A Ni dopant on a Zn site (site 4 of 4) in Ir3Zn7 (space group No. 2) (substitution level 1/21) was studied in GGA-PBEsol, where its mean density of states in a window of roughly ±0.4 eV centred on E_F equals 0.347 states/eV per atom.

Within HISS, a Bi dopant on a Ge site (site 1 of 3) in ordered Sn0.4Ge0.3Si0.3 (space group No. 8) (substitution level 1/9) is found to have a mean density of states in a window of roughly ±0.4 eV centred on E_F of 0.135 states/eV per atom.

a (11-20)-oriented Y2ScN3 surface (space group No. 164) (10.0 Å slab) was studied in r2SCAN+SOC, where its E_vac − E_CBM equals 2.11 eV.

Within r2SCAN+D3(BJ), a Br dopant on a Te site in Hf3S3Se2Te (space group No. 156) (substitution level 1/4) is found to have a substitutional energy of -0.88 eV.

Within r²SCAN, a neutral Se antisite on the Sn site (next to 4 Se) in ZrSnSe2S2 (space group No. 81) (24 atoms/cell) is found to have an average outward displacement of the defect's nearest neighbors of -0.023 Å and a maximum atomic displacement in the host lattice of 0.027 Å.

The (100) surface of Ir8Pt (space group I4/mmm) (16.3 Å film) was studied in r2SCAN+rVV10 (remark: doubtful: it includes the strain energy of another functional's geometry), where its γ_surf equals 3.63 J/m².

a (10-10)-oriented Ni2CuIn2 surface (space group No. 164) (3.6 Å slab) was studied in GGA-PBEsol (remark: doubtful), where its mean density of states in a window of roughly ±0.2 eV centred on E_F equals 0.877 states/eV per atom.

Within r²SCAN, a (010)-oriented CsSnFBr2 surface (space group No. 11) (8.7 Å slab) (remark: doubtful: the cells may differ in a second way, such as a distortion that only some of them made, so their differences needn't come from the stated change) is found to have an ionisation energy of 5.70 eV.